* Zr3Pd4 [#148], Zn_Pd defect (site 2 of 3), 1 in 16: r²SCAN substitution energy 0.9 eV
* Ca3In4Ge2 [P31m], Pb substituting for In (12-fold site), 1 in 12: MACE-MPA-0 (machine-learned potential) substitution energy 0.3 eV
* MgY2Rh4P3 [#21], Hf_Y defect, 1 in 6: TM (remark: doubtful: it includes the strain energy of another functional's geometry) substitution energy 1.0 eV
* TaNb2Fe8Al [#156], Cu_Fe defect (site 2 of 4), 1 in 24: r2SCAN+rVV10 substitution energy 0.4 eV
* Cu2CdGeS3Te [#8], Pd_Cu defect, 1 in 8: LDA (remark: doubtful: it includes the strain energy of another functional's geometry) substitution energy 0.5 eV
* MgCd3SeTe3 [Amm2], Br substituting for Se, 1 in 4: PBEsol substitution energy 0.6 eV
* V4Ni5 [#139], Cu_Ni defect (next to 8 Ni and 4 V), 1 in 15: PBEsol substitution energy 0.5 eV
* BaBi3 [Pm-3m], Si substituting for Bi, 1 in 24: r²SCAN (remark: doubtful: the cell's symmetry or starting geometry may have kept it from a lower structure) substitution energy 1.6 eV
* V5Mo [#164], W_V defect (site 1 of 3), 1 in 30: r²SCAN substitution energy -0.1 eV
* TaFeGe [#186], Nb_Ta defect, 1 in 12: SOGGA (remark: doubtful: it includes the strain energy of another functional's geometry) substitution energy -0.1 eV
* orthorhombic perovskite CaTiO3, Lu_Ca defect, 1 in 8: r2SCAN+SOC substitution energy -0.7 eV
* L12 Mn3Ge, Sn_Mn defect, 1 in 24: r²SCAN substitution energy 1.1 eV
* PdNiGe [#129], Pb_Ni defect, 1 in 8: PET-OMat-S (machine-learned potential) substitution energy 3.9 eV
* WMn2Si [#123], Ge_Si defect, 1 in 8: PET-OMat-S (machine-learned potential) substitution energy 0.9 eV
* YScAl2N4 [R3m], Sr substituting for Y, 1 in 4: r2SCAN+rVV10 substitution energy 4.1 eV
* hexagonal close-packed Mg, Ag_Mg defect, 1 in 36: SevenNet-0 (machine-learned potential) substitution energy -0.3 eV